AgGaTeSe (Cc, no. 9), (2 2 -3) facet
functional: r²SCAN+rVV10
surface energy: 0.46 J/m2